First-principles data

According to optB88-vdW, a neutral Te-on-Se antisite in a sheet of SbInSeTe2 (35-atom cell, from the pure elements) (remark: doubtful: it includes the strain energy of another functional's geometry) has a defect formation enthalpy ΔH_f of 0.49 eV.
At the MACE-MPA-0 (machine-learned potential) level, a neutral O vacancy (next to 1 Ta) in YScTa2O8 [P2] (24-atom cell, from the pure elements) shows a defect formation enthalpy ΔH_f of 6.43 eV.